Computed values

According to DFT-HSE06, vanadium (V, which isn't a vacancy) on Si's site next to interstitial C in 4H-SiC (P63mc) (4H polytype, charge +2, spin 1/2, on the quasi-cubic site of Si, about Cs symmetry, nucleus: V with 5 C at 1.78 to 2.13 Å and 3 Si at 2.47 to 2.56 Å, part of the defect and with the most spin) (remark: not checked against measurements) has a vanadium-51 quadrupolar coupling CQ of -10.5 MHz and a η of 0.39.
At the DFT-HSE06 level, vanadium incorporated on the Al sublattice in wurtzite aluminium nitride (charge +1, spin 1/2, about Cs symmetry, nucleus: V with 4 N at 1.87 to 1.91 Å, part of the defect and with the most spin) (remark: not checked against measurements; sensitive to the k-mesh) shows a vanadium-51 quadrupolar coupling CQ of -8.52 MHz and a η of 0.25.
According to DD-PBE0 on HSE06 geometries, vanadium incorporated on the Ga sublattice in zincblende gallium monoarsenide (F-43m) (charge -1, spin 3/2, about C3v symmetry, nucleus: V with 4 As at 2.50 to 2.51 Å, part of the defect and with the most spin) (remark: not checked against measurements) has a vanadium-51 quadrupolar coupling CQ of 5.80 MHz.